Calculated properties

Pca2₁ ZrO₂, (111)-oriented layer strained biaxially by 0%, whole-crystal polarization flip by way of the tetragonal polymorph / r²SCAN+rVV10 / VTS per cation: 33.95 Å³ / calculated band-gap energy (at the transition state): 4.69 eV
Ta₂N (P3̄m1), carbon atoms randomly occupying nitrogen lattice sites, concentration 36% on the nitrogen sublattice, 12.1 per 100 sites overall / r²SCAN on PBEsol geometries / approximate percentage of the projected density of states at EF on Ta atoms: 96 % / approximate percentage of the projected density of states at EF on N atoms: 3 % / approximate percentage of the projected density of states at EF on C atoms: 1 %
β-Si3N4 (P63/m), O on N's site next to interstitial O, in its lowest form at each charge / DFT-HSE06 (remark: the supercell may bias an open shell's anisotropy; not checked against measurements) / defect level E(0/-1) − Ev, hydrostatic strain with ΔV/V₀ = -1.5%: 1.228 eV / defect level E(0/-1) − Ev, hydrostatic strain with ΔV/V₀ = +1.5%: 1.280 eV / CTL (0/-1) referenced to the valence band edge, -2% in-plane biaxial strain on (001): 1.133 eV / ε(0/-1) − E_VBM for the lowest-energy orientation under [100] uniaxial stress at -1% strain: 1.157 eV / ε(0/-1) − E_VBM for the lowest-energy orientation under [100] uniaxial stress at +1% strain: 1.178 eV
monoclinic HfO₂, boron substituting for hafnium (B_Hf), total spin moment of 2 μB in the +1 charge state and 1 μB in the 0 charge state / DFT-HSE06 (remark: it has rearranged away from the named sites; the same atoms are lower as another defect; such energies were too low in their lab check) / Eem for electron capture at q = +1 (vertical, if radiative): 3.95 eV
interstitial F at the asymmetric 52.2° grain boundary (3 -4 0)/(2 -11 10) (Σ75) in bcc Mo, site ranked 16 of 129 from the most stable by a learned potential, 0.67 solute atoms per nm² / PBEsol + Landauer transport (remark: the same calculation in r2SCAN missed its lab check on pure metals' clean boundaries) / solute contribution to the specific grain boundary resistance: 0.009 fΩ m² / ASR (area-specific resistance): 0.915 fΩ m² / R̄ (incident from (3 4̄ 0) grain): 53.0 % / R̄ (incident from (2 1̄1 10) grain): 52.3 % / Landauer–Büttiker conductance per unit area: 0.5756 ×10¹⁵ S/m²
amorphous Al2O3 with 7.2 OH per nm², Mo(C6H6)2 adsorbed on a full inhibitor layer of (dimethylamino)trimethylsilane (bound by SiMe3(NMe2) + H* → SiC3H9* + C2H7N; 2.7 per nm²), 1.11 nm² cell / transition-state theory on r²SCAN+rVV10 (remark: not checked against measurements; a structure isn't fully relaxed; one patch of a glass that a learned potential made; the slab has a lower form; with estimated vibrations) / Arrhenius parameter Ea of molecular desorption at 250 °C: 0.51 eV / log10 of the pre-exponential for desorption of the adsorbed molecule without reaction, in s⁻¹, at 250 °C: 16.4 / lg(k_des/s⁻¹), molecular desorption, T = 150 °C: 10.3 / lg(k_des/s⁻¹), molecular desorption, T = 250 °C: 11.5 / lg(k_des/s⁻¹), molecular desorption, T = 350 °C: 12.3
gas-phase reaction AgCp → Ag + Cp / ωB97M-V//PBE0-D3(BJ) (remark: not checked against measurements) / DH_298 (bond dissociation enthalpy): 152.2 kJ mol⁻¹ / Gibbs free energy of reaction at 298 K and 1 bar: 115 kJ mol⁻¹ / Gibbs free energy of reaction at 500 K and 1 bar: 89 kJ mol⁻¹ / Gibbs free energy of reaction at 700 K and 1 bar: 63 kJ mol⁻¹
amorphous In-Zn oxide (In:Zn = 2:1), O atom (bonded to 2 In and 1 Zn; 3.81 Å from the defect) at an O vacancy holding two H (charge 0; as two H on metals; the missing O was bonded to 2 In and 2 Zn; nearest metals In at 2.1 Å, Zn at 2.2 Å, Zn at 2.3 Å, In at 2.3 Å and Zn at 3.3 Å) / DFT-r2SCAN (remark: not checked against measurements; a learned potential made the glass; with the core hole its sign may differ) / initial-state contribution to the O 1s binding energy shift from the average over O atoms in the defect-free film: -0.32 eV / O 1s binding energy shift in the initial-state approximation, relative to the same atom without the defect: 0.04 eV
α-quartz SiO2 (P3221), Mg on Si's site next to Sn on Si's site, net spin 1 μB at charge -1 and 0 μB at charge -2, in a metastable form at charge -2 / HISS (remark: such barriers missed their lab check, and real ones can be far lower) / electron capture barrier from Marcus theory (initial charge state -1): 1.76 eV / hole capture barrier from Marcus theory (initial charge state -2): 0.92 eV
the aqueous cleavage of the Si-N bond of Si(NH2)(OH)2-NH2 (a cluster model of silicon nitride) by water (helped by H3PO4), 3 further explicit waters, etchant at 1 mol/L, associative path / r²SCAN-D4/SMD//B3LYP-D4 (remark: this method missed its lab check) / Gibbs free energy of the third intermediate (adduct) relative to the separated reactants at 25 °C: -73.5 kJ mol⁻¹ / relative Gibbs energy of TS4 (Si-N bond breaking, 25 °C, separated reactants set to zero): -43.4 kJ mol⁻¹ / Gibbs free energy of the product complex relative to the separated reactants at 25 °C: -84.8 kJ mol⁻¹
Hf-substituted wurtzite ZnO (cation-site fraction 2.08%) with compensating cation vacancies (cation-site fraction 2.08%), zero external stress, random alloy modelled by one Zn₄₆HfO₄₈ SQS / r²SCAN+rVV10 (remark: not checked against measurements) / a-axis lattice parameter: 3.239 Å / lattice parameter c: 5.178 Å
Si, molybdenum at a substitutional site (Mo_Si), total spin moment of 2 μB in the 0 charge state and 1 μB in the -1 charge state / r²SCAN + one-dimensional multiphonon theory with HSE06 coupling (remark: one charge would lose its carrier to a band; such values missed their lab check badly, and real capture can be far faster) / direct multiphonon electron capture cross-section at 300 K, charge state 0: 1.1e-17 cm²
Mo at the (11-22)[1-100] symmetric tilt grain boundary in hcp Ru, substituting for Ru, 1.06 solute atoms per nm² / PBEsol + Landauer transport (remark: the same calculation in r2SCAN missed its lab check on pure metals' clean boundaries; may not be converged) / solute contribution to the specific grain boundary resistance: 0.031 fΩ m² / ASR (area-specific resistance): 0.425 fΩ m² / R̄: 41.5 % / Landauer–Büttiker conductance per unit area: 0.9778 ×10¹⁵ S/m²
cleavage of the RuO(OH)₂–O bond in gas-phase RuO₂(OH)₂ / ωB97M-V//ωB97X-D3(BJ) (remark: not checked against measurements; unsure, as CCSD(T) disagrees; a ground state's spin is unsure) / bond dissociation energy at 0 K: 3.80 eV
CoSi2, (221) surface, fluorite structure, unreconstructed, terrace ending in a whole Si-Co-Si layer, vicinal to (111), lowest-energy edge termination in PBEsol at midway chemical potentials, whose least coordinated atom is Co with 6 neighbours, stoichiometric / DFT-PBEsol (remark: not checked against measurements) / workfunction: 5.01 eV
amorphous InGaZnO_x (In/Ga/Zn molar ratio 4/1/1), metal with a share of the trapped electrons at interstitial H (charge -1; with two electrons trapped on metals) / HSE06 ΔSCF on r²SCAN geometries (remark: not checked against measurements; a learned potential made the glass; some sites may ionize in a larger cell; some sites aren't minima in HSE06; most sites include a lasting rearrangement of the glass; most sites are probably less stable than at charge +1) / In 3d binding energy shift scatter (1σ, 23 sites where the selected atom is In): 0.25 eV